Calculated properties

| Compound | Space group | Case | Theory | Frequency of the lowest Γ-point optical mode (negative values denote imaginary frequencies) [cm⁻¹] |
|---|---|---|---|---|
| rhombohedral As$_2$Ga$_5$P$_3$ | R3m, rhombohedral | - | GFN1-xTB (tight binding) | 42.21 |
| CdI2-type MgI2 | P-3m1 | -1.2% biaxial strain in the (0001) plane | PBE+D3(BJ) | 67.16 |
| monoclinic AlGa$_2$InS$_6$ | Cm, monoclinic | - | MACE-MPA-0 (machine-learned potential) | 48.87 |
| orthorhombic Fe$_2$Mn | Fmmm, orthorhombic | - | PET-OMat-S (machine-learned potential) | 122.5 |
| orthorhombic MoPd$_6$Zr | Pmm2, orthorhombic | - | EAM (force field) | 58.65 |
| rhombohedral GaInSe$_2$ | R3m, rhombohedral | - | PBE+D3(BJ) | 47.85 |
| tetragonal CuHgO$_4$Pb$_2$ | P4/mmm, tetragonal | - | MACE-MPA-0 (machine-learned potential) | -100.8 |
| GeSi4C5 | P3m1 | - | PBE | 132.0 |
| SbTaO4 | Cmmm | - | PBE | -187.2 |
| B2 cobalt monoaluminide | Pm-3m, cubic | +1% biaxial strain in the (110) plane | r2SCAN | 328.4 |
| Sc2InGaO6 | P-3m1 | - | PBEsol | 68.92 |
| orthorhombic Al$_4$AsP$_2$Sb | Pmm2, orthorhombic | - | GFN1-xTB (tight binding) | 35.60 |